DFT results

compound	space group	system	functional	remark	result	observed
Hf$_6$TaNbC$_8$	C2/m	-1.5% isotropic strain within the (001) plane	r²SCAN	-	average DOS within approximately ±0.4 eV of the Fermi level 0.201 states/eV per atom; avg. in-plane stress (+ = tension) -9.623 GPa	-
SrSc$_2$HfO$_6$	R32	-	PBE	-	m$_e$* 0.51 m0	-
ZrTiSe$_4$	P$\bar{4}$m2	-	WC	doubtful	average DOS within approximately ±0.2 eV of the Fermi level 0.114 states/eV per atom	-
Pb$_2$SnI$_6$	P$\bar{3}$m1	+3% isotropic strain within the (0001) plane	LDA	-	average volume per atom 39 Å³ per atom	-
Cu$_2$O	Pn$\bar{3}$m	+2.4% equibiaxial strain in (110), other strain components zero	GW (G0W0@LDA)	-	theoretical E$_g$^dir 1.281 eV	unstrained Cu2O (Pn-3m): band gap = 2.0 eV (bulk)
WCo	P$\bar{6}$m2	keeping the WRu lattice	LDA	-	total magnetic moment per atom 0.3 μB/atom	-
Co$_2$NiGe$_6$	P$\bar{3}$m1	-	LDA	-	average DOS within approximately ±0.2 eV of the Fermi level 0.295 states/eV per atom	-
InAlAsSb	P3m1	-	HSE06	-	theoretical E$_g$^dir 0.699 eV	-
Ge7Si	Pmm2	+3% biaxial strain in the (100) plane	PBE	-	ΔE vs. the undeformed cell 17.43 meV/atom; avg. in-plane stress (+ = tension) 3.725 GPa	-
PdPtGe$_2$	P4mm	initial symmetry Pmm2	PBE	-	E$_{form}$ -0.4 eV/atom	-
rhombohedral SbI$_3$	-	-	HSE06@PBE	-	theoretical band gap E$_g$ 2.6 eV	band gap = 2.2 eV
TiNb	Pmm2	-	PBE	doubtful: it includes the strain energy of another functional's geometry	E$_{form}$ 0.1 eV/atom	-